Computed values

MgCd4S3Se2 (R3m), (11-20) surface, 4.2 Å film
functional: MS0
electron affinity: 3.49 eV

InGa3N3As (010) surface (Cm, no. 8), 8.7 Å thick layer
functional: HISS
electron affinity: 4.07 eV

Cd4ZnS5, (010) film, about 10 Å thick ({110} on the underlying cubic axes), with Te for the outermost S
functional: TASK
electron affinity: 2.86 eV

In4AlAs5 (100) surface (I-4, no. 82), 9.5 Å thick layer
functional: r²SCAN+rVV10
electron affinity: 3.84 eV

CoPTe (001) surface (P213, no. 198), 5.8 Å thick layer
functional: WC
electron affinity: 4.58 eV

Tl2MnSiSe4 (100) surface (I-42m, no. 121), 7.9 Å thick layer
functional: HSE06
remark: not the ground state
electron affinity: 4.81 eV

BaMgAsF (100) surface (P4/nmm, no. 129), 10.9 Å thick layer
functional: r²SCAN+SOC
electron affinity: 2.20 eV

CaHSBr (P63mc), (11-20) surface, 10.8 Å film
functional: TASK
electron affinity: 0.81 eV